Calculated properties

DFT-r2SCAN gives V_O + F near the Al<sub>2</sub>SiO<sub>5</sub>/GaN(0001) interface (Al<sub>2</sub>SiO<sub>5</sub>/GaN interface #2 (N-polar, (000-1)), 1.1 Å on the amorphous Al<sub>2</sub>SiO<sub>5</sub> side) (remark: one site in one model; a lower structure may be missing; not checked against measurements) a binding energy of F relative to an interstitial F 2.7 Å into the amorphous Al<sub>2</sub>SiO<sub>5</sub>, E<sub>F</sub> at the valence-band maximum of GaN (positive = bound) of 1.85 eV and an energy gained by binding F, relative to interstitial F 2.7 Å into a-Al<sub>2</sub>SiO<sub>5</sub>, for E<sub>F</sub> at the centre of the GaN gap of 1.85 eV.